Calculated properties

compound	symmetry	system	theory	remark	electron affinity (EA) [eV]
MoSSe	Pnnm	2D sheet, 3 layers	DFT (LDA)	-	4.34
BrCl5PtTl2	I4mm	(100) slab, 6.9 Å film	r2SCAN+rVV10	-	5.29
CsClF6	R-3	(11-20) surface, 11.8 Å film	DFT (LDA)	-	5.29
ordered Hf0.5Zr0.25Ti0.25Se2	P2	2D sheet, 2 layers	SOGGA	-	5.24
KCaBr3	R-3	(0001) surface, 14.3 Å film	HSE12	-	2.61
CN2O2Y2	P-3m1	(11-20) slab, 5.5 Å film	r2SCAN+rVV10	-	1.42
beta-CN2Sr	-	(10-10) slab, 4.6 Å film	DFT-PBEsol	-	2.44
Ga3Al2As3Sb2	Cm	(010) surface, 8.3 Å film	HISS+SOC	-	3.86
Mo2SSe3	Pmc21	sheet, 2 layers	rVV10	doubtful	4.62
SeSi2	-	S_Se in a sheet, 1 in 16	DFT (LDA)	-	4.87
MoReS4	Pm	sheet, 2 layers	HSEsol	doubtful	4.39
AcNaPb2S4	I4/mmm	(100) slab, 5.9 Å film	DFT-PBEsol	-	2.50
ordered Mg0.5Zn0.5O	P-4m2	(100) slab, 11.3 Å film	DFT-PBEsol	-	3.79
Ca2CdAsSb	Cmc21	(100) surface, 6.6 Å film	TASK	-	2.70
AsRhTe	P21/c	(010) slab, 12.3 Å film	DFT-r2SCAN	-	4.78
As2O3	P21	2D sheet, 2 layers	DFT (LDA)	-	2.66
Br2ORb4	I4/mmm	(100) slab, 8.1 Å film	DFT (LDA)	-	1.55
CdGeS4Tl2	I-42m	(100) slab, 11.5 Å film	DFT-HSE06	-	4.74
Se6Sn2Te	C2/m	2D sheet, 1 layer	rVV10	-	5.28
ordered Cs0.2Rb0.8F	C2/m	(010) slab, 8.0 Å film	DFT-HSE06	-	0.62
F6HgLiRb	P312	(11-20) slab, 5.4 Å film	HSE12s+SOC	-	7.39
CuNbSe2	P63mc	(11-20) slab, 8.8 Å film	DFT-r2SCAN	-	4.39
Ge5Si	P21/m	(001) slab, 9.7 Å film, hydrogen-capped	DFT-HSE06	-	3.46
ClHOSr	P63mc	(11-20) slab, 10.3 Å film	vdW-DF3-opt2	-	2.08